First-principles data

andalusite (Al₂SiO₅) by r²SCAN → root-mean-square displacement of oxygen atoms along a at 298 K 0.069 Å, O rms displacement from equilibrium along b, ⟨u_b²⟩^(1/2), at 298 K 0.066 Å, u_rms,∥c(O, 298 K) 0.074 Å
Mg₁₄CoMnO₁₆ [P4/mmm] by r²SCAN+U → u_rms,∥c(O, 298 K) 0.064 Å, square root of the mean-square displacement (MSD) of O along an axis normal to c at 298 K 0.064 Å
Mn2(HPO3)F2 [Pnma] by r²SCAN+U → root-mean-square displacement of phosphorus atoms along a at 298 K 0.088 Å, P rms displacement from equilibrium along b, ⟨u_b²⟩^(1/2), at 298 K 0.072 Å, u_rms,∥c(P, 298 K) 0.089 Å, root-mean-square displacement of oxygen atoms along a at 298 K 0.110 Å, O rms displacement from equilibrium along b, ⟨u_b²⟩^(1/2), at 298 K 0.085 Å, u_rms,∥c(O, 298 K) 0.115 Å
Ba3Al(BO3)3 [R-3] by r²SCAN → u_rms,∥c(Ba, 298 K) 0.082 Å, square root of the mean-square displacement (MSD) of Ba along an axis normal to c at 298 K 0.080 Å, u_rms,∥c(Al, 298 K) 0.064 Å, square root of the mean-square displacement (MSD) of Al along an axis normal to c at 298 K 0.071 Å, u_rms,∥c(B, 298 K) 0.071 Å, square root of the mean-square displacement (MSD) of B along an axis normal to c at 298 K 0.076 Å
MnZrSnO6 [P42nm] by r²SCAN+U → u_rms,∥c(O, 298 K) 0.066 Å, square root of the mean-square displacement (MSD) of O along an axis normal to c at 298 K 0.077 Å
AgAuP₃ [C2/m] by r²SCAN → root-mean-square displacement of phosphorus atoms along a at 298 K 0.088 Å, P rms displacement from equilibrium along b, ⟨u_b²⟩^(1/2), at 298 K 0.097 Å, u_rms,∥c(P, 298 K) 0.091 Å
double perovskite Sm₂NiMnO₆ by r²SCAN+U → root-mean-square displacement of manganese atoms along a at 298 K 0.054 Å, Mn rms displacement from equilibrium along b, ⟨u_b²⟩^(1/2), at 298 K 0.054 Å, u_rms,∥c(Mn, 298 K) 0.053 Å, root-mean-square displacement of oxygen atoms along a at 298 K 0.074 Å, O rms displacement from equilibrium along b, ⟨u_b²⟩^(1/2), at 298 K 0.075 Å, u_rms,∥c(O, 298 K) 0.074 Å
Ag₂HgGeTe₃S [Cm] by r²SCAN+rVV10 → root-mean-square displacement of silver atoms along a at 298 K 0.195 Å, Ag rms displacement from equilibrium along b, ⟨u_b²⟩^(1/2), at 298 K 0.211 Å, u_rms,∥c(Ag, 298 K) 0.207 Å, root-mean-square displacement of mercury atoms along a at 298 K 0.230 Å, Hg rms displacement from equilibrium along b, ⟨u_b²⟩^(1/2), at 298 K 0.167 Å, u_rms,∥c(Hg, 298 K) 0.185 Å
fergusonite YNbO4 [C2/c] by r²SCAN → root-mean-square displacement of oxygen atoms along a at 298 K 0.084 Å, O rms displacement from equilibrium along b, ⟨u_b²⟩^(1/2), at 298 K 0.081 Å, u_rms,∥c(O, 298 K) 0.084 Å
Ca₂ZnAsP [Cmc2₁] by r²SCAN → root-mean-square displacement of arsenic atoms along a at 298 K 0.080 Å, As rms displacement from equilibrium along b, ⟨u_b²⟩^(1/2), at 298 K 0.090 Å, u_rms,∥c(As, 298 K) 0.085 Å, root-mean-square displacement of phosphorus atoms along a at 298 K 0.080 Å, P rms displacement from equilibrium along b, ⟨u_b²⟩^(1/2), at 298 K 0.089 Å, u_rms,∥c(P, 298 K) 0.107 Å
YRhF₆ [R3̄] by r²SCAN → u_rms,∥c(Y, 298 K) 0.088 Å, square root of the mean-square displacement (MSD) of Y along an axis normal to c at 298 K 0.099 Å, u_rms,∥c(Rh, 298 K) 0.077 Å, square root of the mean-square displacement (MSD) of Rh along an axis normal to c at 298 K 0.088 Å, u_rms,∥c(F, 298 K) 0.132 Å, square root of the mean-square displacement (MSD) of F along an axis normal to c at 298 K 0.131 Å
Ba₂GeSe₂S₂ [P2₁/m] by r²SCAN+rVV10 → root-mean-square displacement of barium atoms along a at 298 K 0.122 Å, Ba rms displacement from equilibrium along b, ⟨u_b²⟩^(1/2), at 298 K 0.121 Å, u_rms,∥c(Ba, 298 K) 0.105 Å, root-mean-square displacement of germanium atoms along a at 298 K 0.103 Å, Ge rms displacement from equilibrium along b, ⟨u_b²⟩^(1/2), at 298 K 0.100 Å, u_rms,∥c(Ge, 298 K) 0.104 Å